[DFT-PBEsol] ordered Hf0.5Zr0.5Mn2 (F-43m), +1% uniaxial deformation along [110]: near-Fermi-level density of states (DOS, window half-width ≈ 0.2 eV) = 1.077 states/eV per atom, spin polarisation of the electronic states near the Fermi level = 37.25 %, largest atomic spin magnetic moment = 0.874 Bohr magnetons, elastic strain energy = 0.648 meV/atom, stress along the uniaxial loading direction (positive for tension) = 1.497 GPa
[DFT (LDA)] PbHgCuAgSe4 (I-4): near-Fermi-level density of states (DOS, window half-width ≈ 0.2 eV) = 0.271 states/eV per atom
[hybrid DFT (HSE06)] Sn2CuCa3 (P4/mmm): near-Fermi-level density of states (DOS, window half-width ≈ 0.2 eV) = 0.390 states/eV per atom
[DFT-PBEsol] Fe5ZrO3 (P31m): near-Fermi-level density of states (DOS, window half-width ≈ 0.2 eV) = 0.823 states/eV per atom, spin polarisation of the electronic states near the Fermi level = -77.43 %, largest atomic spin magnetic moment = 2.846 Bohr magnetons
[HSE12s] ZrTiZn4 (F-43m): near-Fermi-level density of states (DOS, window half-width ≈ 0.2 eV) = 0.283 states/eV per atom, spin polarisation of the electronic states near the Fermi level = -3.62 %, largest atomic spin magnetic moment = 1.699 Bohr magnetons
[DFT-PBEsol] Sn5Si2C (P3m1), under 4 GPa: near-Fermi-level density of states (DOS, window half-width ≈ 0.2 eV) = 0.283 states/eV per atom
[r2SCAN+SOC] AlGa2Mo (I4/mmm): near-Fermi-level density of states (DOS, window half-width ≈ 0.2 eV) = 0.734 states/eV per atom, average vF = 3.479 10⁵ m/s
[HSE12s] Ti2TaSiC4 (P3m1), under 4.5 GPa: near-Fermi-level density of states (DOS, window half-width ≈ 0.2 eV) = 0.364 states/eV per atom